Computed values

Within DFT (PBE), Mn2BiSb in P-6m2 is found to have a magnetization μ_0M (PBE) of 0.89 T.
Cs2FeAuF6 in No. 225 was studied in DFT (PBE), where its magnetization μ_0M (PBE) equals 0.00 T.